crystal, case, functional, remark, transition-state energy relative to the isolated neutral site and gas-phase H2O [eV]
intact Al–O bond near the interface between Al2O3 and 4H-SiC(0001), "1.3 Å into the amorphous Al2O3 from interface 1, the Si face, (0001), of 4H-SiC against Al2O3, total charge 0, reaction: Al-O + H2O → Al-OH + H-O", HISS, one path at one site in one model; an end point may not be fully relaxed; r2SCAN's zero-point terms may not suit the hybrids; not checked against measurements, 1.00